Calculated properties

compound	symmetry	method	remark	result
ZrPd7Sb2	I4/mmm	r2SCAN	-	permittivity at 633 nm (ε1) -3.4; permittivity at 633 nm (ε2) 33
Nb<sub>14</sub>WMo	Cmmm	r2SCAN	-	interband ε2 (3 eV) 19; interband ε2 (5 eV) 23
2H-silver ferrite	-	r²SCAN+U	-	bulk over shear modulus 3.64; longitudinal sound speed 5.58 km/s; transverse sound speed 2.50 km/s; mean sound speed 2.82 km/s; Debye temperature 362 K; minimum lattice thermal conductivity 1.1 W/(m K)
Y<sub>5</sub>Co<sub>2</sub>Sb	Fmmm	r2SCAN	-	log moment slope with log volume 1.40; hydrostatic bulk modulus 60.2 GPa
Cu4AgBi	F-43m	r2SCAN	-	volume 15.0 Å³ per atom
CrAl<sub>3</sub>	Pmmn	HSE06	-	calculated band gap 0.00 eV
Mg<sub>2</sub>Rh<sub>2</sub>PdZn<sub>5</sub>	P4/mbm	r2SCAN	-	unscreened plasma energy of free electrons 4.12 eV; least unscreened plasma energy over polarisations 3.69 eV; lowest plasmon 14.05 eV; plasmonic quality −ε1/ε2 at 633 nm 0.38; sunlight absorbed by an opaque piece 39 %; daylight through a 10 nm film 35 %
C<sub>4</sub>H<sub>8</sub>Cl<sub>3</sub>GaO	P2<sub>1</sub>/m	r²SCAN+rVV10	-	field gradient Vzz (Ga) 6.37 ×10²¹ V/m²; field gradient's asymmetry (Ga) 0.17; quadrupole coupling size (Ga) 26.3 MHz; highest NQR line (Ga) 13.2 MHz; field gradient Vzz (O) -18.7 ×10²¹ V/m²; field gradient's asymmetry (O) 0.50
CaAgBiS<sub>3</sub>	P2<sub>1</sub>/m	HSE06	-	calculated least direct gap 2.04 eV; calculated band gap with spin-orbit coupling 1.24 eV; calculated least direct gap with spin-orbit coupling 1.29 eV
Li4MnNbW2O12	P1	r²SCAN+U	-	quadrupole coupling size (Nb) 40.3 MHz; highest NQR line (Nb) 6.52 MHz
FeNi2Rh5	I4/mmm	r2SCAN	-	magnetisation 0.80 T; spin polarisation at Fermi level -16 %
SrMnZrN3	P21/m	r2SCAN	-	distance to the next valence band of its spin 0.35 eV
CoN<sub>2</sub>F<sub>2</sub>	P-3m1	r²SCAN+rVV10 shifted to the HSE06 gap	-	refractive index at long wavelengths 1.46; electronic permittivity 2.14; refractive index at 589 nm 1.47; birefringence at long wavelengths 0.078; birefringence at 589 nm 0.079; Abbe number 89
TiV<sub>3</sub>O<sub>8</sub>	P1	r²SCAN+U	-	net magnetic moment 0.25 μB per atom
Dy<sub>2</sub>CuGe<sub>4</sub>O<sub>12</sub>	P-1	r²SCAN shifted to the HSE06 gap	4f levels left out	onset of direct absorption at 1 per μm 5.33 eV; calculated onset above band gap 1.04 eV; onset of direct absorption at 10 per μm 5.88 eV; direct absorption at 589 nm 0.00 per μm; efficiency of an ideal solar cell 0.5 μm thick by direct absorption 0.0 %
Mg3AgZn8	R3m	r2SCAN	-	resistivity times mean free path along worst axis 14.6 ×10⁻¹⁶ Ω m²
BaPtGa<sub>6</sub>	P4/mmm	r2SCAN	-	colour CIELAB (L*) 78; colour CIELAB (a*) 3; colour CIELAB (b*) 1; colour CIELAB (C*) 3
BaMg(CO<sub>3</sub>)<sub>2</sub> (barium magnesium carbonate)	R-3	r2SCAN	-	quadrupole coupling size (Mg) 0.770 MHz; highest NQR line (Mg) 0.231 MHz; field gradient Vzz (C) 3.10 ×10²¹ V/m²; field gradient's asymmetry (C) 0.00; field gradient Vzz (O) 12.2 ×10²¹ V/m²; field gradient's asymmetry (O) 1
K<sub>9</sub>Sm<sub>3</sub>Si<sub>12</sub>O<sub>32</sub>F<sub>2</sub>	P-1	r2SCAN	-	elastic constant (C44) 44.1 GPa; elastic constant (C55) 23.1 GPa; elastic constant (C66) 31.4 GPa; elastic constant (C14) 3.1 GPa; elastic constant (C15) -1.0 GPa; elastic constant (C16) 2.1 GPa
Ba<sub>2</sub>PO<sub>3</sub>N	Pnma	r2SCAN	-	field gradient Vzz (P) -5.16 ×10²¹ V/m²; field gradient's asymmetry (P) 0.12; field gradient Vzz (N) 2.50 ×10²¹ V/m²; field gradient's asymmetry (N) 0.06; quadrupole coupling size (N) 1.23 MHz; highest NQR line (N) 0.944 MHz
MgNiCm<sub>2</sub>O<sub>6</sub>	R-3	r²SCAN+U	-	field gradient Vzz (Mg) 0.49 ×10²¹ V/m²; field gradient's asymmetry (Mg) 0.00; quadrupole coupling size (Mg) 2.34 MHz; highest NQR line (Mg) 0.701 MHz; field gradient Vzz (Ni) -0.58 ×10²¹ V/m²; field gradient's asymmetry (Ni) 0.00
Fe5Ni7	C2/m	r2SCAN	-	elastic constant (C11) 339 GPa; elastic constant (C12) 187 GPa; elastic constant (C13) 105 GPa; elastic constant (C22) 260 GPa; elastic constant (C23) 113 GPa; elastic constant (C33) 359 GPa
CaPd2Al2	P4/nmm	r2SCAN	-	unscreened plasma energy of free electrons 5.29 eV; least unscreened plasma energy over polarisations 4.38 eV; lowest plasmon 11.31 eV; plasmonic quality −ε1/ε2 at 633 nm 1.6; sunlight absorbed by an opaque piece 24 %; daylight through a 10 nm film 40 %
LiVHP<sub>2</sub>O<sub>7</sub>	P-1	r²SCAN+U shifted to the HSE06 gap	-	onset of direct absorption at 1 per μm 4.87 eV; calculated onset above band gap 0.88 eV; onset of direct absorption at 10 per μm 8.11 eV; direct absorption at 589 nm 0.00 per μm; efficiency of an ideal solar cell 0.5 μm thick by direct absorption 0.0 %
Mg<sub>3</sub>Ag<sub>2</sub>Zn<sub>5</sub>	P-1	r2SCAN	-	plasma frequency 4.90 eV; rms Fermi velocity 8.17 ×10⁵ m/s; resistivity times mean free path 18.1 ×10⁻¹⁶ Ω m²; lowest plasma frequency 4.61 eV; highest plasma frequency 5.27 eV; resistivity times mean free path along best axis 16.5 ×10⁻¹⁶ Ω m²
Y<sub>2</sub>Pt<sub>4</sub>CuAl<sub>3</sub>	P-4m2	r2SCAN	-	plasma frequency 4.14 eV; rms Fermi velocity 5.29 ×10⁵ m/s; resistivity times mean free path 16.0 ×10⁻¹⁶ Ω m²; lowest plasma frequency 3.08 eV; highest plasma frequency 4.58 eV; resistivity times mean free path along best axis 12.6 ×10⁻¹⁶ Ω m²
SrVTeO6	P-31c	r2SCAN	-	sizes of spin moments (with spin-orbit coupling, V) 0.77 μB
Y<sub>2</sub>RhZn<sub>16</sub>	R3m	r2SCAN	-	states at the Fermi level per eV per atom of its element (Y 4d) 1.20; states at the Fermi level per eV per atom of its element (Rh 4d) 0.64; states at the Fermi level per eV per atom of its element (Zn 3d) 0.010
C<sub>16</sub>H<sub>12</sub>CdN<sub>6</sub>S<sub>4</sub>	P2<sub>1</sub>/c	r²SCAN+rVV10	-	calculated band gap 1.39 eV
RbYbO<sub>2</sub>	R-3m	r2SCAN	-	effective density of valence states at 300 K 1.7e+20 per cm³; distance to the next valence band of its spin 0.00 eV; distance to the valence top of the other spin 0.48 eV
FeRh5Al6	Immm	r2SCAN	-	bulk modulus 202 GPa
YFeCuGe2	I-4m2	r2SCAN	-	largest spin moment within a sphere 2.47 μB